When Y2ZnIn [Amm2] is calculated with MS2, the D(E) averaged from about 0.2 eV below to about 0.2 eV above E_F is 0.939 states/eV per atom and the average electron speed at the Fermi level is 3.003 10⁵ m/s.
We ran rev-vdW-DF2 on HfTiZr4Si4 [P4/m] (-2% biaxial strain in the (001) plane) and found that its D(E) averaged from about 0.2 eV below to about 0.2 eV above E_F is 0.915 states/eV per atom.